Computed values

compound & case & functional & remark & activation barrier (from the adsorbed state) [eV] & transition-state energy (relative to the separated reactants) [eV] & reverse barrier (from the adsorbed products) [eV] & overall barrier (largest rise from any state to a later one, desorption included) [eV] \\
\hline
amorphous SiO$_2$ with 4.1 × 10¹⁴ F atoms/cm² & etch step (*O)3SiF + HF(g) + NH3(g) → (*O)2SiF2 + *OH + NH3(g) (HF breaking the Si-O back bond, with NH3 as the proton's relay), at the Si that starts bonded to F at 1.56, O at 1.61, O at 1.62 and O at 1.64 Å, whose 1.64 Å bond breaks, 1.45 nm² cell & RPBE//r2SCAN+rVV10 & r2SCAN+rVV10 missed its lab check on barriers; one patch of a glass that a learned potential made; one site of one small amorphous model; the surface is metastable, as it has a lower form & 0.15 & -0.08 & 1.52 & 0.37 \\